| Crystal | Space group | Method | V/N [Å³ per atom] |
|---|---|---|---|
| trigonal MnRhGa intermetallic | No. 156 | r2SCAN meta-GGA | 14.0 |
| orthorhombic tungsten oxide (W₃O₅) | No. 62 | r2SCAN meta-GGA | 13.1 |
| triclinic BiGeS₄ | No. 2 | r2SCAN+rVV10 | 25.1 |
| orthorhombic copper tungsten oxide (Cu₃WO₅) | No. 28 | r2SCAN+U | 13.7 |
| GaSn2Sb | P3m1 | r2SCAN+rVV10 | 31.7 |
| orthorhombic strontium magnesium germanide (SrMg₅Ge₃) | No. 62 | r2SCAN meta-GGA | 22.0 |
| triclinic titanium platinum antimonide (TiPt₃Sb₅) | No. 1 | r2SCAN+rVV10 | 22.3 |
| monoclinic zinc beryllium telluride (ZnBe₂Te₃) | No. 5 | r2SCAN+rVV10 | 24.2 |